First-principles data

wurtzite AlN, Tc$_\text{Al}$, charge +2, spin 1, about C3v symmetry, nucleus: Al with 4 N at 1.87 to 1.96 Å, 3.19 Å from the atom with the most spin, mean of 3 alike
functional: r²SCAN on HSE06 geometries
aluminum-27 nuclear quadrupole coupling eQV_zz/h: 6.70 MHz
integrated spin magnetization in the atom's Voronoi volume: 0.011 electrons

α-Al$_{2}$O$_{3}$ (space group R-3c), Cr$_\text{Al}$, charge +1, spin 1, about C1 symmetry, nucleus: Al with 6 O at 1.83 to 2.01 Å, 2.83 Å from the atom with the most spin, mean of 2 alike
functional: PBEsol on HSE06 geometries
remark: the sign means little, as η is near 1
aluminum-27 nuclear quadrupole coupling eQV_zz/h: -2.12 MHz